Q: What does AM05 give for V2Nb2Ti3N7 [R3m] (at 20 GPa)?
A: The mean density of states in a window of roughly ±0.4 eV centred on EF is 0.530 states/eV per atom.

Task: estimate the vdW-DF-cx result for Ir4Ta4LaBa3 [I4mm].
Answer: mean density of states in a window of roughly ±0.4 eV centred on EF 0.927 states/eV per atom

Q: What does r²SCAN give for Al5GaCo6 [Cmmm] (+0.5% biaxial strain in the (001) plane)?
A: The mean density of states in a window of roughly ±0.4 eV centred on EF is 0.477 states/eV per atom, the E(ε) − E(0) is 0.648 meV per atom and the ⟨σ∥⟩ (tension positive) is 1.800 GPa.

Task: estimate the PBEsol result for Pd8Zr3La3 [R3].
Answer: mean density of states in a window of roughly ±0.4 eV centred on EF 0.693 states/eV per atom

Task: estimate the PBEsol result for CoFe8Ni3 [P2/m].
Answer: mean density of states in a window of roughly ±0.4 eV centred on EF 1.033 states/eV per atom, spin polarization P close to the Fermi level -52.74 % and largest single-site spin moment (m_max) 2.705 μB

Task: estimate the r²SCAN result for Cu7W6 [R-3m] (+3% uniaxial strain along [1-100]).
Answer: mean density of states in a window of roughly ±0.4 eV centred on EF 0.631 states/eV per atom, E(ε) − E(0) 6.439 meV per atom and uniaxial tensile stress (negative in compression) 6.217 GPa

Task: estimate the mBEEF result for NiPd [Cmcm] (spins ferromagnetic).
Answer: mean density of states in a window of roughly ±0.4 eV centred on EF 1.179 states/eV per atom, spin polarization P close to the Fermi level -73.10 % and largest single-site spin moment (m_max) 0.961 μB

Q: What does PBEsol give for MoNb2Ta3C6 [P3m1]?
A: The mean density of states in a window of roughly ±0.4 eV centred on EF is 0.385 states/eV per atom.

Task: estimate the HSEsol result for Ni2PtRu3 [Pmma].
Answer: mean density of states in a window of roughly ±0.4 eV centred on EF 0.901 states/eV per atom

Task: estimate the PBEsol result for Ge5Se5S [Cm].
Answer: mean density of states in a window of roughly ±0.4 eV centred on EF 0.398 states/eV per atom

Q: What does LDA+SOC give for Pt9Co2Mn [P4/mmm]?
A: The mean density of states in a window of roughly ±0.4 eV centred on EF is 1.262 states/eV per atom, the largest single-site spin moment (m_max) is 3.449 μB and the maximum magnitude of the site-projected orbital moment is 0.055 μB.

Q: What does r²SCAN give for PtMn5 [Cmmm]?
A: The mean density of states in a window of roughly ±0.4 eV centred on EF is 0.670 states/eV per atom, the GH is 64.27 GPa, the Young's modulus (Voigt–Reuss–Hill average) is 157.8 GPa, the largest single-site spin moment (m_max) is 4.038 μB, the ν (Hill average) is 0.227 and the aggregate compressional wave velocity VP is 4.518 km/s.

Q: What does PBEsol give for In2C3P6 [Cmmm] (remark: doubtful: it relaxed to a cell whose proportions differ from the given one's by over 8%)?
A: The mean density of states in a window of roughly ±0.4 eV centred on EF is 0.297 states/eV per atom.

Q: What does rev-vdW-DF2 give for TaS2 [P-6m2] (on the lattice of TaSe2)?
A: The mean density of states in a window of roughly ±0.4 eV centred on EF is 0.684 states/eV per atom.

Task: estimate the PBEsol+U result for Fe2Au2Sr3O5Se2 [I4/mmm].
Answer: mean density of states in a window of roughly ±0.4 eV centred on EF 0.147 states/eV per atom, spin polarization P close to the Fermi level -68.32 % and largest single-site spin moment (m_max) 4.257 μB

Q: What does LAK give for MgHg5Se6 [R32] (on the lattice of MgPb5Se6)?
A: The mean density of states in a window of roughly ±0.4 eV centred on EF is 0.309 states/eV per atom.

Q: What does rev-vdW-DF2 give for Re2Mo2SSe7 [Cm] (+1.6% uniaxial strain along [001], other dimensions held)?
A: The mean density of states in a window of roughly ±0.4 eV centred on EF is 0.195 states/eV per atom, the E(ε) − E(0) is 2.400 meV per atom and the uniaxial tensile stress (negative in compression) is 2.456 GPa.

Q: What does PBEsol give for SnHg2Cu4GeO8 [Amm2]?
A: The mean density of states in a window of roughly ±0.4 eV centred on EF is 0.425 states/eV per atom.

Q: What does PBEsol give for SnZnCu2S4 [Ama2]?
A: The mean density of states in a window of roughly ±0.4 eV centred on EF is 0.304 states/eV per atom.

Q: What does r²SCAN give for Cu2Ir7Sr3 [R-3m] (at 2.5 GPa) (remark: doubtful)?
A: The mean density of states in a window of roughly ±0.4 eV centred on EF is 0.886 states/eV per atom.

Q: What does rMGGAC give for Sn3VSe8 [P-3m1] (-2.25% biaxial strain in the (0001) plane)?
A: The mean density of states in a window of roughly ±0.4 eV centred on EF is 0.273 states/eV per atom, the spin polarization P close to the Fermi level is 75.24 % and the largest single-site spin moment (m_max) is 1.549 μB.

Q: What does WC give for SnV2O6 [P-31m] (spins ferromagnetic)?
A: The mean density of states in a window of roughly ±0.4 eV centred on EF is 0.463 states/eV per atom, the spin polarization P close to the Fermi level is 78.16 % and the largest single-site spin moment (m_max) is 0.717 μB.

Q: What does r²SCAN give for Ca2In [Pnma] (+2% biaxial strain in the (001) plane, other dimensions held)?
A: The mean density of states in a window of roughly ±0.4 eV centred on EF is 0.736 states/eV per atom, the E(ε) − E(0) is 5.051 meV per atom and the ⟨σ∥⟩ (tension positive) is 1.308 GPa.

Task: estimate the BEEF-vdW result for CoRu6Si7 [P4/mmm].
Answer: mean density of states in a window of roughly ±0.4 eV centred on EF 0.265 states/eV per atom